Ag$_{4}$Au$_{4}$Ge [I4/mmm] by DFT-PBEsol → ΔH$_{f}$ -0.01 eV/atom
CuAl2-type CuIn2 [I4/mcm] by DFT-r2SCAN → ΔH$_{f}$ -0.02 eV/atom
PbSc$_{2}$GeO$_{6}$ [R3] by RPA@r²SCAN → ΔH$_{f}$ -2.63 eV/atom
PbSi5 [Imm2] by DFT-PBEsol → ΔH$_{f}$ 0.18 eV/atom
BaAgP [I4$_{1}$md] by vdW-DF2 → ΔH$_{f}$ -0.79 eV/atom
ZrPd$_{3}$Si$_{2}$ [P6/mmm] by DFT-HSE06 → ΔH$_{f}$ -0.67 eV/atom
Ta2InC [R3m] by DFT-HSE06 → ΔH$_{f}$ -0.52 eV/atom
CaAu2P4 [I4/mmm] by DFT-r2SCAN → ΔH$_{f}$ -0.23 eV/atom